Relaxed structures from a DFT study of Mn on Ga's site next to Sc on Ga's site in GaN (P63mc)

They can include metastable forms, forms that only their symmetry keeps from distorting, and reference structures, such as a clean host or a free molecule. Many lattices were held, and may come from another functional. Learned potentials proposed many of the starting structures, and made any amorphous part.

A supercell with the defect (76 Ga, 1 Mn, 78 N and 1 Sc atoms, charge -1, net moment 5 μB), relaxed in HSE06:
156
Lattice="11.1438 -2.7574 5.1846 -1.592 -8.2721 10.3692 6.3679 -5.5148 -10.3692" pbc="T T T"
N 7.964 -6.429 -8.408
Ga 6.369 -7.352 -7.784
N 6.362 -7.36 -5.836
N 9.562 -7.361 -5.833
N 12.735 -7.343 -5.802
N 4.765 -4.598 -5.836
Ga 6.366 -9.194 -5.183
Ga 7.962 -6.466 -5.2
Ga 4.777 -6.433 -5.191
Ga 11.143 -6.433 -5.181
N 7.959 -6.555 -3.269
N 6.249 -3.609 -3.267
N 6.354 -9.216 -3.231
N 9.562 -9.218 -3.227
N 12.737 -9.194 -3.236
N 15.922 -9.191 -3.231
N 4.774 -6.442 -3.245
N 11.14 -6.432 -3.225
N 3.139 -3.668 -3.248
Ga 4.766 -10.122 -2.591
Ga 7.956 -10.111 -2.59
Ga 11.154 -10.124 -2.594
Ga 14.327 -10.11 -2.598
Ga 6.354 -7.382 -2.595
Ga 9.559 -7.386 -2.587
Ga 12.734 -7.357 -2.598
Ga 15.917 -7.355 -2.597
Ga 4.721 -4.591 -2.594
Sc 7.955 -4.592 -2.624
N 4.668 -4.654 -0.685
N 6.364 -12.867 -0.635
N 4.774 -10.117 -0.636
N 7.955 -10.108 -0.635
N 11.152 -10.119 -0.639
N 14.331 -10.106 -0.643
N 3.17 -7.376 -0.64
N 6.365 -7.357 -0.64
N 9.567 -7.383 -0.635
N 12.734 -7.358 -0.645
N 8.074 -4.662 -0.611
N 11.18 -4.596 -0.635
N 3.181 -1.837 -0.639
Ga 4.775 -11.953 0.004
Ga 11.148 -11.957 -0.005
Ga 7.951 -11.942 0.006
Ga 14.333 -11.941 0.001
Ga 6.364 -9.187 -0.002
Ga 9.561 -9.206 0
Ga 12.738 -9.193 -0.002
Ga 4.763 -6.429 -0.011
Ga 7.974 -6.448 0.013
Ga 11.142 -6.435 -0.005
Ga 14.319 -6.432 -0.007
Ga 3.177 -3.689 -0.009
Mn 6.366 -3.676 0.003
Ga 9.572 -3.686 0.015
Ga 1.597 -0.92 0.003
N 9.553 -14.704 1.952
N 4.779 -11.95 1.961
N 11.146 -11.951 1.951
N 14.326 -11.95 1.955
N 7.956 -11.948 1.963
N 3.191 -9.191 1.95
N 6.37 -9.19 1.95
N 9.557 -9.198 1.954
N 12.734 -9.193 1.953
N 1.596 -6.431 1.951
N 4.773 -6.436 1.952
N 7.959 -6.448 1.97
N 11.13 -6.433 1.952
N 3.18 -3.68 1.953
N 9.562 -3.676 1.973
N 6.366 -3.678 2.077
Ga 6.368 -12.868 2.61
Ga 9.555 -12.873 2.584
Ga 12.735 -12.874 2.589
Ga 4.78 -10.106 2.585
Ga 7.961 -10.105 2.586
Ga 11.146 -10.116 2.591
Ga 14.327 -10.111 2.594
Ga 9.547 -7.357 2.595
Ga 12.717 -7.352 2.594
Ga 3.188 -7.349 2.586
Ga 6.363 -7.349 2.592
Ga 1.595 -4.593 2.59
Ga 4.782 -4.594 2.601
Ga 7.954 -4.596 2.594
Ga 11.145 -4.596 2.597
Ga 3.194 -1.844 2.582
Ga 6.367 -1.848 2.601
N 9.562 -12.871 4.535
N 12.736 -12.874 4.544
N 1.603 -10.11 4.541
N 4.778 -10.096 4.533
N 7.964 -10.099 4.533
N 11.142 -10.114 4.546
N 6.364 -7.351 4.547
N 9.546 -7.354 4.549
N 12.706 -7.355 4.546
N 3.181 -7.348 4.541
N 1.59 -4.593 4.546
N 14.327 -15.625 4.553
N 6.367 -12.866 4.58
N 4.765 -4.607 4.565
N 7.971 -4.604 4.564
N 11.147 -4.595 4.553
Ga 12.733 -14.708 5.187
Ga 11.15 -11.951 5.182
Ga 14.324 -11.956 5.181
Ga 4.745 -11.928 5.176
Ga 7.988 -11.932 5.169
Ga 3.184 -9.183 5.181
Ga 6.372 -9.189 5.18
Ga 9.556 -9.188 5.185
Ga 12.737 -9.191 5.179
Ga 1.592 -6.43 5.184
Ga 4.773 -6.438 5.191
Ga 7.957 -6.435 5.187
Ga 11.134 -6.434 5.186
Ga 3.186 -3.682 5.189
Ga 6.368 -3.68 5.167
Ga 9.553 -3.679 5.184
N 12.737 -14.706 7.141
N 8.067 -11.889 7.1
N 11.174 -11.946 7.135
N 3.156 -9.16 7.124
N 6.379 -9.191 7.126
N 9.572 -9.169 7.138
N 1.583 -6.429 7.138
N 4.778 -6.446 7.145
N 7.962 -6.435 7.142
N 11.146 -6.428 7.139
Ga 9.586 -12.859 7.782
Ga 12.751 -12.868 7.776
Ga 1.589 -10.109 7.775
Ga 4.748 -10.067 7.777
Ga 7.984 -10.087 7.777
Ga 11.152 -10.108 7.775
Ga -0.004 -7.353 7.779
Ga 6.372 -7.36 7.783
Ga 3.173 -7.342 7.784
Ga 9.557 -7.342 7.78
N 7.967 -10.11 9.732
N 11.148 -10.108 9.73
N 4.775 -9.989 9.686
N 9.554 -7.353 9.733
N 3.167 -7.328 9.736
N 6.385 -7.336 9.733
Ga 11.16 -11.947 10.373
Ga 3.192 -9.183 10.361
Ga 6.362 -9.188 10.362
Ga 9.552 -9.193 10.371
N 11.141 -11.944 12.327
N 6.368 -9.192 12.325
N 9.547 -9.198 12.325
Ga 7.953 -10.115 12.964
